Calculated properties

* amorphous SiO2 with 4.1 OH per 100 Å² of surface, reaction O-[C5H13O2Si]* + MoO2Cl2 → O-MoOCl2(O[C5H13O2Si])* at a full inhibitor layer of trimethoxy(propyl)silane (bound by Si(nPr)(OMe)3 + H* → SiC5H13O2* + CH4O; 2.8 per nm²), less one molecule per cell,, 1.45 nm² cell, gas at 10 Pa: transition-state theory on r2SCAN+rVV10 (remark: not checked against measurements; from a constrained structure, not a true saddle; one patch of a glass that a learned potential made; the product can fall back, so it assumes a further step that takes 1 s; the slab has a lower form; the true top may be higher; with estimated vibrations) log10(net TOF / s⁻¹) at 250 °C, without competing reactions -10.9, log10(net TOF / s⁻¹) at 400 °C, without competing reactions -11.5, log10(net TOF / s⁻¹) at 550 °C, without competing reactions -11.9
* clean (0001) facet of Ru, reaction [CH3S]* + Hf(NMe2)4 → NMe2* + [CH3S]Hf(NMe2)3 (Hf(NMe2)4 = tetrakis(dimethylamido)hafnium) at a full inhibitor layer of methanethiol (bound by MeSH → CH3S* + ½ H2; 6.3 per nm²), less one molecule per cell,, 1.57 nm² cell, gas at 10 Pa: transition-state theory on rev-vdW-DF2//r2SCAN+rVV10 (remark: not checked against measurements; no saddle was found; the products lie above the transition state; with estimated vibrations) log10(net TOF / s⁻¹) at 150 °C, without competing reactions -15.8, log10(net TOF / s⁻¹) at 250 °C, without competing reactions -12.3, log10(net TOF / s⁻¹) at 350 °C, without competing reactions -9.9
* amorphous HfO2 with 6.7 OH per 100 Å² of surface, reaction C6H6N* + H2 → aniline + H* at a full inhibitor layer of aniline (bound by aniline + OH* → C6H6N* + H2O; 4.2 per nm²), 1.19 nm² cell, gas at 10 Pa: transition-state theory on r2SCAN+rVV10 (remark: this method missed its lab check on layers' densities and losses; a lower path may exist; one patch of a glass that a learned potential made; the loss may only thin the layer) log10(net TOF / s⁻¹) at 150 °C, without competing reactions -11.2, log10(net TOF / s⁻¹) at 250 °C, without competing reactions -7.9, log10(net TOF / s⁻¹) at 350 °C, without competing reactions -6.1, log10(net TOF / s⁻¹) at 450 °C, without competing reactions -4.8
* a-Si3N4 with an areal density of 4.3 per nm² for NH2 and 4.3 per nm² for NH, reaction Mo(CO)6 → Mo(CO)5* + CO at a full inhibitor layer of butyltrihydroxysilane (bound by Si(nBu)(OH)3 + NH2* → SiC4H11O3* + NH3; 3.4 per nm²), less one molecule per cell,, 1.16 nm² cell, gas at 10 Pa: transition-state theory on optB88-vdW//r2SCAN+rVV10 (remark: not checked against measurements; from a constrained structure, not a true saddle; its edge-sharing tetrahedra may be unusually reactive; one patch of a glass that a learned potential made; the reference layer relaxed to a lower form; the slab has a lower form; with estimated vibrations) log10(net TOF / s⁻¹) at 150 °C, without competing reactions -7.6, log10(net TOF / s⁻¹) at 250 °C, without competing reactions -6.1, log10(net TOF / s⁻¹) at 350 °C, without competing reactions -5.2
* amorphous Al2O3 with 7.2 OH per 100 Å² of surface, reaction [C5H5N]* + Mo(CO)6 → [C5H5N]Mo(CO)5* + CO at a full inhibitor layer of pyridine (bound by pyridine → pyridine*; 0.9 per nm²), 1.11 nm² cell, gas at 10 Pa: transition-state theory on optB88-vdW//r2SCAN+rVV10 (remark: not checked against measurements; a product has no bond to the surface, and might desorb; from a constrained structure, not a true saddle; one patch of a glass that a learned potential made; other bonds change too; the slab has a lower form; with estimated vibrations) log10(net TOF / s⁻¹) at 150 °C, without competing reactions -17.0, log10(net TOF / s⁻¹) at 250 °C, without competing reactions -13.8, log10(net TOF / s⁻¹) at 350 °C, without competing reactions -11.6